Crystal & Symmetry & Functional & Formation energy from the elements [eV per atom] \\
\hline
Zr5Al & P-6m2 & r²SCAN & -0.07 \\